First-principles data

[r2SCAN+rVV10+SOC] ordered PbHg₂S₀.₅Te₂.₅ [P3m1, no. 156]: cell volume per atom = 35.8 Å³/atom
[HSE06 hybrid DFT] BC₄CuN₄ [P4̄3m, no. 215], uniaxial strain ε = -4.5% along [001]: cell volume per atom = 16.0 Å³/atom